Crystal, Space group, System, Functional, Remark, Result
O-vacancy defect near the interface of an amorphous La₂O₃ film on amorphous SiO₂, -, "at a depth of 6.0 Å in amorphous SiO₂ from interface 1, 2-fold coordinated by Si", HISS, one site in one model; the same calculation in HSE06 missed its lab check, effective U for charge state +1 -0.73 eV; effective U for charge state 0 6.57 eV; effective U for charge state -1 -1.93 eV
initially clean Pd(111) after adsorption of 3.8 Br atoms per nm², -, surface unit cell of 0.79 nm², r2SCAN+rVV10, its electronic state is in doubt; r2SCAN+rVV10's magnetism here may be an artefact, average Bader partial charge on added Br in an fcc hollow with 3-fold Pd coordination -0.28 e; mean bond length d_Br–Pd of an fcc-site Br adatom bonded to 3 Pd 2.559 Å
Bi_2 cluster on the clean GaAs(110) surface, -, "putative global minimum, unreacted with the surface", HSE06+D3(BJ)//r2SCAN+rVV10, the same calculation in r2SCAN+rVV10 missed its lab check, "−E_form per atom of the adsorbed cluster, relative to isolated adatoms (positive = stable) 0.34 eV; reaction energy for cluster(N) → cluster(N−1) + isolated adatom, all adsorbed 0.68 eV; E_bind per atom, free-atom reference (positive = stable) 2.37 eV"
IrO2, P42/mnm, "dissolved Pd, rich limits set by the pure elements or spontaneous vacancies, ignoring other compounds", optB86b-vdW on r2SCAN geometries, not checked against measurements, "activation energy for interstitial diffusion at equilibrium under Ir-rich conditions, referenced to the most stable site 3.99 eV; activation energy for interstitial diffusion at equilibrium under O-rich conditions, referenced to the most stable site 6.83 eV"
"Si(110), with one H on each top Si atom", -, "etch step (*Si)(*SiH)2SiCl + Cl2(g) → (*SiH)2SiCl2 + *SiCl (Cl2 breaking the Si-Si back bond), 1.25 nm² cell", rev-vdW-DF2//r2SCAN+rVV10, not checked against measurements, ΔE_rxn from isolated reactants to product -2.30 eV
bare (110)-oriented Mo, -, "band of the umbrella of CH3 bonded to three Mo (mixed with the antisymmetric deformation of CH3 bonded to three Mo; one mode per cell) at the reacting site after the step AlMe2(OiPr) → AlMe(OiPr)* + Me*, 1.1 nm² supercell", PBEsol, not checked against measurements; the product may have lower forms, IR intensity per cell with the field normal to the surface 3.2 km/mol
HfZrO4, Pc, "S on O's site, polar orthorhombic phase, Hf and Zr in alternate (001) planes, charge -1, spin 1/2, on the O site with 1 Hf and 2 Zr at a mean 2.11 Å, about C1 symmetry, nucleus: O with 2 Zr at 2.13 to 2.14 Å and 2 Hf at 2.15 to 2.20 Å, 2.13 Å from the atom with the most spin", HSE06, -, smallest-magnitude principal value of the ¹⁷O hyperfine tensor 5.98 MHz; intermediate-magnitude principal value of the ¹⁷O hyperfine tensor 8.03 MHz; largest-magnitude principal value of the ¹⁷O hyperfine tensor -10.6 MHz; core-polarization contribution to the ¹⁷O isotropic hyperfine coupling constant 2.71 MHz
In vacancy near the heterointerface of In₀.₅Ga₀.₅As grown pseudomorphically on InP(001), -, "d = 2.2 Å from interface 1 into In₀.₅Ga₀.₅As, NN: 4 As", HSE06, one site in one model, "net spin moment of the cell at charge -2 1 Bohr magnetons; d_min(As–As) across the vacancy, q = -2 3.58 Å; Hirshfeld spin on the main spin-bearing atom, As, q = -2 0.23 Bohr magnetons"
hexagonal lanthana, -, "hydrogen at an interstitial site paired with the oxygen self-interstitial (Hᵢ–Oᵢ), q = +1, 6-coordinate O site, point group C1", HSE06 at r2SCAN's lattice, -, hydrogen–oxygen bond distance in the defect center 0.967 Å; H···O distance from the defect H atom to the nearest acceptor it points toward 2.076 Å; O–O bond length at the defect 1.435 Å
gas-phase conversion of BBr₃ to BBr₂SiCl₃ via silylation by Si₂Cl₆ with release of SiBrCl₃, -, -, ωB97M-V//ωB97X-D3(BJ), -, "κ_Eckart (highest TS, 100 °C) 1; κ_Eckart (highest TS, 200 °C) 1; κ_Eckart (highest TS, 300 °C) 1; κ_Eckart (highest TS, 400 °C) 1"
reaction cyclo[CCHCHCHCH]* → CHCHCHCHC* on Si/Ti-terminated C54-TiSi2(131) (axes a < b < c), -, -, RPBE//rev-vdW-DF2, -, transition-state energy relative to the adsorbed reactant 1.75 eV
reaction CoCp2* → Co(Cp)* + (Cp)* on Co/Si-terminated CoSi(100) precovered with 10.2 H per nm², -, 1.56 nm² surface supercell, rev-vdW-DF2, "this method missed its lab check on clean surfaces' barriers; includes a transfer of charge that depends on the cell, and is probably overstated; a lower path may have been missed; DFT didn't follow the whole path", transition-state energy relative to the adsorbed reactant 1.44 eV
gas-phase dissociative ionization MoO₂Cl₂(thf) + e⁻ → MoO₂Cl(thf) + Cl⁺ + 2 e⁻, -, thf: tetrahydrofuran, ωB97M-V//ωB97X-D3(BJ), not checked against measurements, thermochemical threshold at 0 K 16.25 eV
gallium phosphide, -, "silicon substituting for gallium paired with a gallium monovacancy (Si_{Ga}–V_{Ga}), charge 0, spin 1, about Cs symmetry, nucleus: P with 4 Ga at 2.36 to 2.38 Å, 3.85 Å from the atom with the most spin, mean of 2 alike", DD-PBE0 on HSE06 geometries, the isotropic part lacks core polarization, A_iso(³¹P) 15.4 MHz; axial hyperfine parameter b of phosphorus-31 (with A∥ = a + 2b) 9.20 MHz
the transition state of the gas-phase ligand exchange Mo(N(CH3)2)4 + Al(CH3)3 → Mo(N(CH3)2)3(CH3) + Al(N(CH3)2)(CH3)2, -, singlet path, ωB97X-D3(BJ), -, distance between the Al and N atoms of the bond being made 1.80 Å; MBO(Al···N) for the bond being formed 1.05
Al-terminated RuAl(100) with O at the transition state for inward diffusion, -, "5.6×10¹⁴ O atoms/cm² adlayer (4 per cell), weakest-bound atom, others on the surface, between most stable sites at ≤ 2.15 Å and 2.15–4.3 Å depth", rev-vdW-DF2, the saddle leads to a state with another adatom moved, O height above the topmost atoms of the clean surface -1.57 Å; shortest O–Al distance 1.78 Å; shortest O–Ru distance 1.93 Å; distance d_O–O to the nearest neighbouring O of the overlayer 4.08 Å; Bader net atomic charge Q(O) -1.17 e
α-cristobalite SiO₂(101) surface with 4.9 single silanol groups per nm², -, "band of the antisymmetric C-H stretch of CH3 bonded to Hf (2 modes per cell) at the reacting site after the step O-H* + Hf(MeCp)2Me(OMe) → O-Hf(MeCp)Me(OMe)* + MeCpH, 1.6 nm² supercell", rev-vdW-DF2, the product may have lower forms, average length of the stretching bonds 1.105 Å
extra O atom at an interstitial site near the amorphous Al₂O₃/amorphous InGa₃Zn₂O₈ interface, -, "0.2 Å deep in the amorphous InGa₃Zn₂O₈ measured from interface #1, number of bonds: 1 to O for charge +2 e, 2 to Ga and 2 to Zn for charge -2 e", HSE06, one site in one model; its depth differs with its charge; this method missed its lab check, "A_iso(17O) of the atom with the highest spin population, q = -1 -82.3 MHz"
extra O atom at an interstitial site near the amorphous Al₂O₃/amorphous InGaZnO₄ interface, -, "amorphous Al₂O₃ layer, 0.9 Å away from interface 2, bonded to 2 oxygen when the charge is +2 and to 3 aluminum when it is -2", r2SCAN, one site in one model; not converged with the cell's size; its depth differs with its charge; the same calculation in HSE06 missed its lab check, effective U for charge state 0 0.95 eV
amorphous indium zinc oxide with an atomic In:Zn ratio of 1:3, -, "O atom (bonded to 2 In and 2 Zn; 3.14 Å from the defect) at an O vacancy holding one H (charge -1; as H on metal; the missing O was bonded to 1 In and 3 Zn; nearest metals In at 1.5 Å, Zn at 1.8 Å, Zn at 1.9 Å, Zn at 2.2 Å and In at 3.3 Å)", r2SCAN, "such values missed their lab check; a learned potential made the glass; it may ionize in a larger cell; metals trap two of the electrons, and in HSE06 such forms are almost never as stable as charge +1", ¹⁷O NMR quadrupolar coupling parameter C_Q 1.66 MHz; electric-field-gradient (EFG) asymmetry η 0.79
Mo on Al's site near the interface of amorphous Al2O3 on monolayer MoS2, -, "2.3 Å into the amorphous Al2O3 from interface 1, at a site bonded to 4 O", HSE06+D3(BJ), one site in one model; this method missed its lab check, "A_iso(95Mo) of the atom with the highest spin population, q = +1 97.9 MHz"
gallium nitride, -, "lithium substituting for gallium paired with oxygen substituting for nitrogen (Li_{Ga}–O_{N}), charge +1, spin 1, about C1 symmetry, nucleus: N with 3 Ga at 1.90 to 1.92 Å and 1 Li at 1.94 Å, 3.35 Å from the atom with the most spin", HSE06, -, isotropic ¹⁴N hfcc 3.76 MHz; nitrogen-14 anisotropic hyperfine parameter (A∥ − a)/2 2.02 MHz; ¹⁴N NQCC -1.35 MHz; EFG asymmetry (Vxx − Vyy)/Vzz 0.11; N↑ − N↓ in the atom's Voronoi cell 0.086 electrons; s contribution to the site's PAW-sphere spin magnetisation 0.004 electrons
InGaZnO4, P2/m, "vacancy of O, Ga and Zn ordered in rows, charge +1, spin 1/2, on the O site with 3 In and 1 Zn at a mean 2.12 Å, about Cs symmetry, nucleus: In with 5 O at 2.12 to 2.22 Å, 3.42 Å from the atom with the most spin, mean of 2 alike", HSE06, this charge is never the stable one; the isotropic part lacks core polarization, isotropic part of the ¹¹⁵In hyperfine interaction 809 MHz; b(¹¹⁵In) (A∥ = a + 2b) 25.3 MHz
clean NiSi(010) surface (indexed in Pnma with b as the shortest axis), -, "reacted Pt(MeCp)Me3 (split into C2H6Pt (on Ni and Si), C6H7 (on Ni and Si) and CH3 (on Si)), surface coverage 0.89 nm⁻²", r2SCAN on r2SCAN+rVV10 geometries, "the thin slab distorts; the surface is metastable, as it has a lower form; other products may be lower", work function Φ of the adsorbate/substrate system 3.97 eV
surface reaction CF₂C(O)O_ads → CF₂_ads + CO₂_ads over Rh(100), -, -, optB88-vdW//rev-vdW-DF2, the same calculation in rev-vdW-DF2 missed its lab check, transition-state energy relative to the adsorbed reactant 0.92 eV
alpha-arsenic tritelluride, -, "platinum substituting for arsenic (Pt_{As}), Wyckoff letter i, multiplicity 4, bonded to 6 Te, mean bond length 2.87 Å", r2SCAN+rVV10, -, Bader charge of the Pt atom in charge state +1 -0.35 e
gas-phase dissociation Al(CH2Ph)Cl2 → Al(CH2Ph)Cl + Cl, -, -, CCSD(T)//ωB97X-D3(BJ), not checked against measurements, ΔE_diss(0 K) 5.08 eV
reaction Ti(CH2)(CH3)Cp2* → Ti(CH3)Cp2* + CH2* on Si/Ti-terminated Ti5Si3(0001), -, -, harmonic transition-state theory on RPBE//rev-vdW-DF2, "a bond is so stretched that an adsorbate may be little more than its pieces; the program warned about an electronic state; an adsorbate's ring lies on the surface, and has nearly left its metal; the barrier may be far too high, as the path may not begin at the reactant's lowest pose", log10 of the forward rate constant in s⁻¹ at 200 °C 7.7; log10 of the forward rate constant in s⁻¹ at 300 °C 8.6; log10 of the forward rate constant in s⁻¹ at 400 °C 9.2
second saddle point on the pathway for aqueous-phase Si–N cleavage by H₃PO₄ in a Si(OH)₃–NHSi(OH)₃ cluster representing silicon nitride, -, "3 further explicit waters, etchant at 1 mol/L, associative path; at this point: H transfer", ωB97M-V/SMD//B3LYP-D4, -, Wiberg bond index (WBI) for the Si-N bond to the departing group 0.45; q_IAO(central Si) 1.87 e; q_IAO(leaving N) -0.96 e
amorphous SiO2 with one OH group to six Si (modelled as Si36O75H6), -, "reaction Si-OH + H2S → Si-SH + H2O of one molecule with one Si-OH bond, at one 1.62 Å bond picked as typical, with the attacked Si bonded to 4 O, and the leaving O to 1 H and 1 Si at an angle of 114° to the bond", r2SCAN+rVV10, "barely checked against measurements; the glass is a bond-switching model; probably about 0.2 eV too low, to judge by coupled cluster on molecules; the highest of 2 saddles", saddle-point energy (isolated molecule + pristine glass taken as zero) 1.41 eV; barrier height from the molecule's lowest-energy configuration adjacent to the bond 1.91 eV
reaction Al(CH3CH(CH2)CH3)2(CH3)* → Al(CH3CH(CH2)CH3)(CH3)* + CH3CH(CH2)CH3* on Al-terminated D023-ZrAl3(110), -, -, harmonic transition-state theory on r2SCAN+rVV10//rev-vdW-DF2, "the same calculation in rev-vdW-DF2 missed its lab check on barriers; no saddle, as the path falls straight to the products", "log10 of the forward rate constant in s⁻¹ at 200 °C 10.8; log10 of the forward rate constant in s⁻¹ at 300 °C 11.2; log10 of the forward rate constant in s⁻¹ at 400 °C 11.5; common logarithm of the rate constant of the back reaction in s⁻¹ per site, at 300 °C and unit coverages 9.8; log10 of the reaction probability per gas-surface collision at 300 °C 0.0"
dissociation of adsorbed SiH₂Br₂ into adsorbed SiHBr₂ and H on W(110), -, -, rev-vdW-DF2, it probably has a faster way to split; the saddle is mainly another motion than the bond's breaking; further bonds break past the saddle, "transition-state Si–H bond length for the bond being broken 1.69 Å; abs(ν_imag) at the TS, rigid slab 70 cm-1; transition-state net Bader charge of the adsorbate -0.95 e; E_ZPE(TS) − E_ZPE(IS) -0.06 eV"